DFT results

## homogeneous gas reaction in which TaH<sub>2</sub>(CH<sub>3</sub>O)<sub>3</sub> and AlH<sub>3</sub> swap ligands to yield TaH<sub>3</sub>(CH<sub>3</sub>O)<sub>2</sub> and AlH<sub>2</sub>(CH<sub>3</sub>O)
r2SCAN-D4//ωB97X-D3(BJ) results
remark: not checked against measurements; the saddle lies below the separated products
enthalpy of the singlet transition state relative to the separated reactants at 298 K: -115.5 kJ/mol

## gas-phase proton-transfer reaction AlH(CH<sub>3</sub>)<sub>2</sub> + CH<sub>3</sub>CH<sub>2</sub>OH → Al(CH<sub>3</sub>CH<sub>2</sub>O)(CH<sub>3</sub>)<sub>2</sub> + H<sub>2</sub>
r2SCAN-D4//ωB97X-D3(BJ) results
remark: the same calculation in ωB97M-V missed its lab check on activation energies
enthalpy of the singlet transition state relative to the separated reactants at 298 K: -56.9 kJ/mol

## gas-phase protolysis Ir(acac)(cod) + HCOOH → Ir(HCOO)(cod) + Hacac, Hacac: acetylacetone (enol), acac: acetylacetonate, cod: 1,5-cyclooctadiene
PW6B95-D3(BJ)//ωB97X-D3(BJ) results
remark: the same calculation in ωB97M-V missed its lab check on activation energies
enthalpy of the singlet transition state relative to the separated reactants at 298 K: -2.0 kJ/mol

## gas-phase proton-transfer reaction BBr<sub>2</sub>I + HI → BBrI<sub>2</sub> + HBr
ωB97M-V//ωB97X-D3(BJ) results
remark: this method missed its lab check on activation energies
enthalpy of the singlet transition state relative to the separated reactants at 298 K: 94.8 kJ/mol

## the gas-phase protolysis NbF5 + PH3 → Nb(PH2)F4 + HF
PW6B95-D3(BJ)//ωB97X-D3(BJ) results
remark: the same calculation in ωB97M-V missed its lab check on activation energies
enthalpy of the singlet transition state relative to the separated reactants at 298 K: 115.9 kJ/mol

## gas-phase abstraction Cu(hfac)(cod) + OH → Cu(cyclo[CH2CH2CHCHCH2CHCHCH])(hfac) + H2O, cod: 1,5-cyclooctadiene, hfac: hexafluoroacetylacetonate
r2SCAN-D4//ωB97X-D3(BJ) results
remark: the same calculation in ωB97M-V missed its lab check on activation energies
ΔH‡ (298 K, doublet path, vs. separated reactants): -82.8 kJ/mol

## gas-phase protolysis Ru(CH3)Cp(CO)2 + HCOOH → Ru(HCOO)(CH3)(CO)2 + CpH
r2SCAN-D4//ωB97X-D3(BJ) (ωB97X-V for some structures) results
remark: the same calculation in ωB97M-V missed its lab check on activation energies; part of the path wasn't followed, so the barrier may be higher
enthalpy of the singlet transition state relative to the separated reactants at 298 K: 108.7 kJ/mol

## homogeneous gas reaction in which WH<sub>3</sub>F<sub>3</sub> and SiH<sub>4</sub> swap ligands to yield WH<sub>4</sub>F<sub>2</sub> and SiH<sub>3</sub>F
r2SCAN-D4//ωB97X-D3(BJ) results
remark: not checked against measurements
enthalpy of the singlet transition state relative to the separated reactants at 298 K: 35.1 kJ/mol

## gas-phase ligand exchange MoHCp(CO)3 + Zn(C2H5)2 → Mo(C2H5)Cp(CO)3 + ZnH(C2H5)
r2SCAN-D4//ωB97X-D3(BJ) results
remark: not checked against measurements; a lower saddle may exist
enthalpy of the singlet transition state relative to the separated reactants at 298 K: 162.0 kJ/mol

## the gas-phase insertion SiH3N(CH3)2 + SiHCl → CH3N(CH3)SiH2SiH2Cl
ωB97M-V//ωB97X-D3(BJ) results
remark: this method missed its lab check on activation energies
enthalpy of the singlet transition state relative to the separated reactants at 298 K: -23.9 kJ/mol

## gas-phase proton-transfer reaction GeH<sub>4</sub> + (CH<sub>3</sub>)<sub>3</sub>CNH<sub>2</sub> → GeH<sub>3</sub>NHC(CH<sub>3</sub>)<sub>3</sub> + H<sub>2</sub>
ωB97M-V//ωB97X-D3(BJ) results
remark: this method missed its lab check on activation energies
enthalpy of the singlet transition state relative to the separated reactants at 298 K: 194.0 kJ/mol

## gas-phase abstraction Mo((CH3)3CN)2(N(CH3)2)2 + CH3 → Mo(CH3C(CH2)(CH3)N)((CH3)3CN)(N(CH3)2)2 + CH4
PW6B95-D3(BJ)//ωB97X-D3(BJ) results
remark: the same calculation in ωB97M-V missed its lab check on activation energies
ΔH‡ (298 K, doublet path, vs. separated reactants): 38.7 kJ/mol